ordered Ta₀.₅Nb₀.₅N [#187], (112̄0) face, 8.9 Å slab by DFT (LDA) -> near-Fermi-level density of states (DOS, window half-width ≈ 0.2 eV) 0.389 states/eV per atom
diamond-cubic Ge [Fd-3m], (111) surface, 19.7 Å film, hydrogen-capped by WC (remark: doubtful: it includes the strain energy of another functional's geometry) -> γ (relative to bulk and molecular H₂) 0.339 J m-2
Ca₅Si₃ [#69] by DFT (PBEsol) (remark: doubtful) -> near-Fermi-level density of states (DOS, window half-width ≈ 0.4 eV) 0.425 states/eV per atom
3R-MoS2 [R3m] by HSE06@PBE -> calculated direct band gap 2.277 eV
TiNb₃Co₈ [#115] by DFT (PBEsol) -> near-Fermi-level density of states (DOS, window half-width ≈ 0.4 eV) 1.472 states/eV per atom
MgScSe₂I [#119] by DFT (PBEsol) -> lattice parameter along the a axis 4.260 Å, unit cell dimension c 15.94 Å, D_calc 4.066 g/cm³, mean nearest-neighbor separation 2.650 Å, shortest interatomic distance 2.554 Å
strontium nitride fluoride [#166], (112̄0) face, 5.7 Å slab by PBE+D3(BJ) (remark: doubtful: it includes the strain energy of another functional's geometry) -> specific surface energy 1.2 J m-2
O3-type NaCrS2 [R-3m], (11-20) surface, 7.1 Å film by BLYP -> net magnetic moment μ 0.8 μ_B/atom
InSnPBr [#160], neutral point defect Sn_P, supercell size: 28 atoms, reference: pure elements by DFT (PBEsol) -> E_form 0.6 eV
GaAl5N6 [Cm], neutral Al interstitial, 36-atom cell, from the pure elements by SevenNet-l3i5 (machine-learned potential) -> E_form 7.4 eV
VMoCo₄ [#12] by DFT (PBE) -> average distance from Co to its 12 nearest neighbors 2.551 Å
copper(I) oxide [#224], (111) face, 4.9 Å slab by DFT (PBEsol) -> calculated direct band gap 0.811 eV; vs experiment: bulk Cu2O (Pn-3m): band gap 2.0 eV (0 K)
aluminium vanadate [#119] by DFT (PBE) -> calculated direct band gap 0.765 eV
Bi₂Sb₄Se₂Te₇ [#1], point defect Hf_Bi (next to 2 Se and 4 Te), site fraction 1/4 by DFT (PBEsol) (remark: doubtful) -> substitution energy -1.4 eV
LuYO3 [P3m1], (11-20) surface, 5.4 Å film by DFT (PBE) -> mean nearest-neighbor separation 2.120 Å, film thickness t from the outermost nuclear positions 4.180 Å, shortest interatomic distance 2.024 Å
Rb₂SnBr₂I₄ [#44] by SevenNet-0+D3(BJ) (machine-learned potential) -> ω_max(Γ) of the simulation cell 174.5 cm^-1
TiWGe₂Si₂ [#22], (110) face, 4.1 Å slab by rev-vdW-DF2 -> E_vac − E_F 4.3 eV
ordered Bi₂Te₁.₅S₁.₅, two-dimensional crystal by PET-MAD-S 1.6+D3(BJ) (machine-learned potential) -> mixing enthalpy ΔH_mix with respect to Bi₂Te₃ and Bi₂S₃ in the same 2D structure 37.41 meV atom⁻¹
ordered Hf₀.₅Ti₀.₅N [#59] by DFT (PBEsol) -> near-Fermi-level density of states (DOS, window half-width ≈ 0.4 eV) 0.351 states/eV per atom
rhombohedral potassium niobium oxide [#160], point defect Ca_K, site fraction 1/7 by DFT (PBE) (remark: doubtful: it includes the strain energy of another functional's geometry) -> substitution energy -1.7 eV
zirconium dioxide [#137], (100) face, 8.9 Å slab by PET-OMat-S (machine-learned potential) -> specific surface energy 1.4 J m-2; vs experiment: ZrO2 (tetragonal, P42/nmc): mean surface energy 0.9 J/m² (nanostructure, surface enthalpy, nanocrystalline samples, area from XRD crystallite size, oxide melt solution calorimetry)
ordered AlP₀.₂As₀.₆Sb₀.₂ [#160] by DFT (LDA) (remark: doubtful: the gap is so narrow that the bands may be inverted) -> harmonic average of the effective mass of holes over crystal directions 0.276 m_e
germanium diselenide [#164], neutral point defect V_Se, periodic cell with 27 atoms by rev-vdW-DF2 (remark: doubtful: the average over energy may be far from the value at the Fermi level itself, and can even change the other way) -> near-Fermi-level density of states (DOS, window half-width ≈ 0.4 eV) 0.299 states/eV per atom
Sc₂AlN₃ [#164], (101̄0) face, 13.4 Å slab by MS2 (remark: doubtful: it includes the strain energy of another functional's geometry) -> specific surface energy 3.3 J m-2